DFT results

Compound  Symmetry  Method  Remark  Result  experiment
tetragonal BaCaFe2N2  P-4m2, no. 115  DFT-r2SCAN  -  largest atomic magnetic moment 2.28 Bohr magnetons; magnetization 0.00 T; absolute spin polarisation at the Fermi level 0.00 %; energy by which FM order is favored over the best competing order -290 meV per magnetic atom  -
triclinic Y5V2O12  P-1, no. 2  r2SCAN+U  -  largest atomic magnetic moment 0.40 Bohr magnetons; magnetization 0.00 T; energy by which FM order is favored over the best competing order -4 meV per magnetic atom  -
tetragonal AlTi3Mo2N3  P4/mmm, no. 123  DFT-r2SCAN  -  largest atomic magnetic moment 0.35 Bohr magnetons; magnetization 0.00 T; absolute spin polarisation at the Fermi level 0.00 %; energy by which FM order is favored over the best competing order -8 meV per magnetic atom  -
ZnV4Se8  F-43m  DFT-r2SCAN  -  largest atomic magnetic moment 1.53 Bohr magnetons; magnetization 0.26 T; energy by which FM order is favored over the best competing order 16 meV per magnetic atom  -
tetragonal cobalt monotelluride  P4/nmm, no. 129  DFT-r2SCAN  -  largest atomic magnetic moment 1.64 Bohr magnetons; magnetization 0.00 T; absolute spin polarisation at the Fermi level 0.00 %; energy by which FM order is favored over the best competing order -22 meV per magnetic atom  -
orthorhombic CuNi3O6  Cmmm, no. 65  DFT-r2SCAN  -  largest atomic magnetic moment 0.67 Bohr magnetons; magnetization 0.12 T; absolute spin polarisation at the Fermi level 67 %  -
tetragonal AlTi3V2N3  P4/mmm, no. 123  DFT-r2SCAN  -  largest atomic magnetic moment 1.43 Bohr magnetons; magnetization 0.00 T; absolute spin polarisation at the Fermi level 0.00 %; energy by which FM order is favored over the best competing order -263 meV per magnetic atom  -
orthorhombic RuOCl2  Immm, no. 71  HSE06+D3  -  largest atomic magnetic moment 0.78 Bohr magnetons; magnetization 0.00 T  -
monoclinic Lu2CuFeO6  P2_1/c, no. 14  r2SCAN+U  -  largest atomic magnetic moment 3.37 Bohr magnetons; magnetization 0.32 T; energy by which FM order is favored over the best competing order -53 meV per magnetic atom  -
CeHfSbO6  P312  DFT-HSE06  the magnetic order is undecided  largest atomic magnetic moment 0.95 Bohr magnetons; magnetization 0.09 T; energy by which FM order is favored over the best competing order 0.0 meV per magnetic atom  -
tetragonal PaAsSe  P4/nmm, no. 129  r2SCAN+rVV10  -  largest atomic magnetic moment 0.89 Bohr magnetons; magnetization 0.00 T; absolute spin polarisation at the Fermi level 0.00 %; energy by which FM order is favored over the best competing order -12 meV per magnetic atom  -
orthorhombic LuVWO6  Pna2_1, no. 33  r2SCAN+U  -  largest atomic magnetic moment 1.48 Bohr magnetons; magnetization 0.23 T; energy by which FM order is favored over the best competing order 2 meV per magnetic atom  -
monoclinic CuZnO2  C2, no. 5  r2SCAN+U  -  largest atomic magnetic moment 0.65 Bohr magnetons; magnetization 0.00 T; energy by which FM order is favored over the best competing order -44 meV per magnetic atom  -
orthorhombic HfMo2O5  Cmcm, no. 63  r2SCAN+U  -  largest atomic magnetic moment 1.71 Bohr magnetons; magnetization 0.00 T; energy by which FM order is favored over the best competing order -23 meV per magnetic atom  -
monoclinic Ca2FeOsO6  P2_1/c, no. 14  r2SCAN+U  -  largest atomic magnetic moment 3.87 Bohr magnetons; magnetization 0.00 T; energy by which FM order is favored over the best competing order -239.1 meV per magnetic atom  -
Mg8Ni3Mn2O13  P1  DFT-r2SCAN  -  largest atomic magnetic moment 4.12 Bohr magnetons; magnetization 0.09 T; energy by which FM order is favored over the best competing order -50 meV per magnetic atom  -
hexagonal MnFeB6  P-6m2, no. 187  DFT-r2SCAN  the magnetic order is undecided  largest atomic magnetic moment 1.61 Bohr magnetons; magnetization 0.29 T; absolute spin polarisation at the Fermi level 51 %  -
tetragonal Pb2FeNbO6  I4mm, no. 107  r2SCAN+U  -  largest atomic magnetic moment 3.82 Bohr magnetons; magnetization 0.00 T; energy by which FM order is favored over the best competing order -10 meV per magnetic atom  PbFe0.5Nb0.5O3 (alloy, rhombohedral perovskite, R3): ordered moment = 2.55 μB (polycrystal, for Fe, 4.2 K, neutron diffraction)
rhombohedral PbRe2O6  R-3m, no. 166  r2SCAN+rVV10  the magnetic order is undecided  largest atomic magnetic moment 0.47 Bohr magnetons; magnetization 0.00 T; absolute spin polarisation at the Fermi level 0.00 %; energy by which FM order is favored over the best competing order -5 meV per magnetic atom  -
Co2AlB2  Cmmm  DFT-r2SCAN  -  largest atomic magnetic moment 0.54 Bohr magnetons; magnetization 0.00 T; absolute spin polarisation at the Fermi level 0.00 %; energy by which FM order is favored over the best competing order -7 meV per magnetic atom  -
triclinic NaCa3Gd4Ti3Ta4NbO28  P1, no. 1  DFT-r2SCAN  the magnetic order is undecided  largest atomic magnetic moment 6.89 Bohr magnetons; magnetization 0.00 T; energy by which FM order is favored over the best competing order -1 meV per magnetic atom  -
rhombohedral MgNiO2  R-3m, no. 166  r2SCANh  -  largest atomic magnetic moment 1.69 Bohr magnetons; magnetization 0.00 T; energy by which FM order is favored over the best competing order -3 meV per magnetic atom  -
orthorhombic sodium cobalt oxide  Pna2_1, no. 33  r2SCAN+U  -  largest atomic magnetic moment 2.74 Bohr magnetons; magnetization 0.00 T; energy by which FM order is favored over the best competing order -180 meV per magnetic atom  -
tetragonal MnNiAl4  I4_1/amd, no. 141  DFT-r2SCAN  the magnetic order is undecided  largest atomic magnetic moment 1.61 Bohr magnetons; magnetization 0.00 T; absolute spin polarisation at the Fermi level 0.00 %; energy by which FM order is favored over the best competing order -3 meV per magnetic atom  -